Simulation summary

We ran BLYP on the (1 0 0) facet of copper indium sulfide (space group Pnma) (film thickness 12.8 Å) (remark: doubtful: it includes the strain energy of another functional's geometry) and found that its E_surf is 0.05 J m-2.

We ran r²SCAN+D3(BJ) on the (0 1 0) facet of Ca2RhGeSn (space group C2/m) (film thickness 8.8 Å) (remark: doubtful: it includes the strain energy of another functional's geometry) and found that its E_surf is 1.24 J m-2.

We ran GAM on Bi2FeO6 (space group P42/mnm) and found that its N(E) within ~0.4 eV of E_F is 0.216 states/eV per atom, its near-E_F spin polarization is -57.23 % and its largest local spin magnetic moment μ_spin is 3.862 μB.

When the point defect Nb_Ge in Fr2GeP2 (space group Ibam) (25% Nb substitution) is calculated with EV93, the total magnetic moment per cell is 0.995 μB and the largest local spin magnetic moment μ_spin is 0.602 μB.